Simulation summary

We ran r²SCAN+U, with Gd³⁺ and U = 5 eV on CaGdSb (I4/mmm, no. 139) (U: 5, valence: 3) and found that its uppermost filled 4f level position calculated with r2SCAN + Hubbard U is -8.2 eV and its energy position of the first unoccupied 4f state from r²SCAN+U is 3.6 eV.
We ran phonons alone in PBEsol, at 300 K on eta-Ti<sub>3</sub>NiAl<sub>2</sub>N and found that its 300 K mean free path of conduction electrons is 5.1 nm.
When K<sub>2</sub>FeO<sub>4</sub> (Pnma, no. 62) is calculated with r²SCAN+U (remark: the magnetic order is undecided), the net spin moment is 0.00 Bohr magnetons per atom.
We ran r²SCAN+U on K<sub>2</sub>Cu<sub>9</sub>CdV<sub>6</sub>O<sub>26</sub> (Pm, no. 6) and found that its compression modulus is 97 GPa.
When Mg<sub>2</sub>InSn<sub>3</sub> (Cmmm, no. 65) is calculated with r2SCAN, the RMS Fermi velocity v<sub>F</sub>,rms is 11.00 10⁵ m/s, the plasma frequency along the a axis is 7.40 eV, the plasma energy along the b direction is 7.79 eV and the c-axis plasma frequency is 6.73 eV.
When Sr<sub>2</sub>In<sub>3</sub> (Fdd2, no. 43) is calculated with r2SCAN, the compression modulus is 35 GPa.
We ran r2SCAN on Fe<sub>3</sub>CoGa (Cm, no. 8) and found that its volume per atom is 11.9 Å3/atom.
When the (1 0 1) face of CuZn<sub>2</sub>GaTe<sub>4</sub> (I-42m, no. 121) is calculated with r2SCAN, the γ<sub>surf</sub> is 0.44 J m⁻².